Simulation summary

Compound & Space group & Method & Result \\
\hline
Y$_3$Co$_7$Cu$_2$ & R$\bar{3}$m, #166 & DFT-r2SCAN & 4d-projected electron count per Y site in the occupied bands 2.4; DOS-weighted average of E − E$_F$ over occupied Y 4d states -2.43 eV; 3d-projected electron count per Co site in the occupied bands 7.8; DOS-weighted average of E − E$_F$ over occupied Co 3d states -2.28 eV; 3d-projected electron count per Cu site in the occupied bands 9.7; DOS-weighted average of E − E$_F$ over occupied Cu 3d states -3.36 eV \\
Ba2Pd4SbAs3 & P-4m2 & DFT-r2SCAN & 5p-projected electron count per Sb site in the occupied bands 3.5; DOS-weighted average of E − E$_F$ over occupied Sb 5p states -3.33 eV; 4s-projected electron count per As site in the occupied bands 1.7; DOS-weighted average of E − E$_F$ over occupied As 4s states -11.02 eV; 4p-projected electron count per As site in the occupied bands 3.9; DOS-weighted average of E − E$_F$ over occupied As 4p states -3.21 eV \\
Mn$_3$GeN & Cmcm, #63 & DFT-r2SCAN & 3d-projected electron count per Mn site in the occupied bands 5.5; DOS-weighted average of E − E$_F$ over occupied Mn 3d states -3.22 eV; 4s-projected electron count per Ge site in the occupied bands 1.6; DOS-weighted average of E − E$_F$ over occupied Ge 4s states -9.42 eV; 4p-projected electron count per Ge site in the occupied bands 3.4; DOS-weighted average of E − E$_F$ over occupied Ge 4p states -3.66 eV \\
La$_2$Pt$_4$AgSb$_3$ & P$\bar{4}$m2, #115 & DFT-r2SCAN & 4d-projected electron count per Ag site in the occupied bands 9.8; DOS-weighted average of E − E$_F$ over occupied Ag 4d states -4.86 eV; 5s-projected electron count per Sb site in the occupied bands 1.5; DOS-weighted average of E − E$_F$ over occupied Sb 5s states -10.40 eV; 5p-projected electron count per Sb site in the occupied bands 3.4; DOS-weighted average of E − E$_F$ over occupied Sb 5p states -4.10 eV \\